{"compound": "Pd2Nb3Ta3", "space_group": "C2/m", "method": "DFT (r2SCAN)", "unscreened plasma energy of free electrons [eV]": 4.29, "least unscreened plasma energy over polarisations [eV]": 4.02, "lowest plasmon [eV]": 20.57, "plasmonic quality −ε1/ε2 at 633 nm": 0.29, "sunlight absorbed by an opaque piece [%]": 34, "daylight through a 10 nm film [%]": 16}
{"compound": "Np2AcRb3Te6", "space_group": "C2/m", "method": "r2SCAN+rVV10", "energy above hull [meV/atom]": 5, "cohesive energy [eV/atom]": 4.14, "density [g/cm³]": 5.93}